{"compound": "Cs2TlCl5", "space_group": "I4mm, No. 107", "method": "HSE06", "electron effective mass [m_e]": 0.71}
{"compound": "Cd3Zn3S2Se4", "space_group": "Pm, No. 6", "system": "+1.6% biaxial strain in the (001) plane, other dimensions held", "method": "PBEsol", "hole mass (harmonic mean over directions) [m_e]": 0.243, "energy relative to the unstrained cell [meV/atom]": 4.438, "mean in-plane stress, positive in tension [GPa]": 2.031}